Within HISS, H-decorated O vacancy near the interface of amorphous SiO2 on amorphous InGaZnO4 (0.7 Å deep in a-InGaZnO4, measured from interface 2) (remark: one site in one model; a lower structure may be missing; the passivant doesn't stay bonded at the defect; includes a wider rearrangement of the stack; its depth differs with its charge; not checked against measurements) is found to have a binding energy (positive if bound) relative to a free H atom (Fermi level at the VBM of amorphous InGaZnO4) of 5.98 eV and a binding energy (positive if bound) relative to a free H atom (Fermi level at mid-gap of amorphous InGaZnO4) of 4.20 eV.